Simulation summary

[r2SCAN meta-GGA] amorphous In-Ga-Zn oxide (In:Ga:Zn = 4:2:3), H atom (of a hydroxyl; nearest O at 0.983 and 1.86 Å; its O has In at 2.11 Å (which has 6 O), In at 2.24 Å (6 O)) at interstitial H (charge -1; as a hydroxyl; nearest metals In at 2.4 Å, In at 2.5 Å, Ga at 2.9 Å, Ga at 2.9 Å and In at 3.1 Å) (remark: such values missed their lab check, which had only other elements; a learned potential made the glass; it may ionize in a larger cell; metals trap two of the electrons, and in HSE06 such forms are almost never as stable as charge +1; includes a lasting rearrangement of the glass): quadrupolar coupling C_Q(²H) = 0.240 MHz, EFG tensor asymmetry = 0.12
[LAK on r2SCAN geometries] a-InGaZnO4, H atom (of a hydroxyl; nearest O at 1.016 and 1.55 Å; its O has Zn at 1.94 Å (which has 4 O), In at 2.15 Å (5 O), In at 2.30 Å (5 O)) at interstitial H (charge +1; as a hydroxyl; nearest metals In at 2.5 Å, Ga at 2.5 Å, Zn at 2.5 Å, In at 2.5 Å and In at 3.0 Å) (remark: such values missed their lab check, which had only other elements; a learned potential made the glass): quadrupolar coupling C_Q(²H) = 0.151 MHz, EFG tensor asymmetry = 0.13
[r2SCAN meta-GGA] amorphous indium gallium zinc oxide with an atomic ratio of In:Ga:Zn = 2:1:2, H atom (of a hydroxyl; nearest O at 0.998 and 1.64 Å; its O has Zn at 2.09 Å (which has 4 O), In at 2.19 Å (6 O), In at 2.20 Å (6 O)) at interstitial H (charge +1; as a hydroxyl; nearest metals In at 2.6 Å, Zn at 2.7 Å, In at 2.7 Å, In at 2.7 Å and In at 2.8 Å) (remark: such values missed their lab check, which had only other elements; a learned potential made the glass): quadrupolar coupling C_Q(²H) = 0.193 MHz, EFG tensor asymmetry = 0.07
[HSE06 on r2SCAN geometries] amorphous InZnO_x (In/Zn = 1/1), H atom (neighbours Zn at 1.69 Å (which has 3 O), In at 1.84 Å (5 O); nearest O at 2.45 and 2.54 Å) at interstitial H (charge -1; as H on metal; nearest metals Zn at 1.7 Å, In at 1.8 Å, Zn at 2.5 Å, In at 2.8 Å and Zn at 3.3 Å) (remark: such values missed their lab check, which had only other elements; a learned potential made the glass; usually not the lowest form at this charge): quadrupolar coupling C_Q(²H) = 0.083 MHz, EFG tensor asymmetry = 0.05